Computed values

Formula, Symmetry, Case, Method, Remark, Net magnetic moment [μB/atom]
Ni4In, Imma, -, PBEsol+SOC, -, 0.17
tetragonal Cr-Au compound CrAu7, P4/mmm, -, HLE17, -, 0.59
monoclinic C14H20CuF12N2O2, P2/c, at 1.5 GPa, r2SCAN, -, 0.02
rock-salt terbium monotelluride, -, -1% biaxial strain in the (110) plane, LDA (VWN), -, 2.78
Ca2MnSbO6, C2/m, +3.6% shear strain between [001] and [010], r2SCAN, not the ground state, 0.40
BaMnSb2, P4/nmm, -, B3PW91, -, 0.00
tetragonal Mn-Ir-Pt compound MnIrPt6, I4/mmm, +2.4% biaxial strain in the (001) plane, r²SCAN+rVV10, -, 0.00
Mg2NiGaO6, R3, -1% biaxial strain in the (0001) plane, r2SCAN, -, 0.10
tetragonal U-Ru-Ga compound URuGa5, P4/mmm, -, PBEsol, not the ground state, 0.21
VMnFe4, F-43m, -, PBEsol, doubtful, 1.53
monoclinic NaCrO2 (sodium chromite), C2/m, on the lattice of InCrO2, r2SCAN, -, 0.00
C4H12Br4CuN2, C2/c, at 9 GPa, r²SCAN+SOC, -, 0.04